Calculated properties

crystal & space group & functional & magnitude of the Ca quadrupole coupling constant [MHz] & highest NQR transition frequency for Ca [MHz] \\
\hline
Cs2LiCaI5 & Cmc21 & r2SCAN+rVV10 & 1.36 & 0.273 \\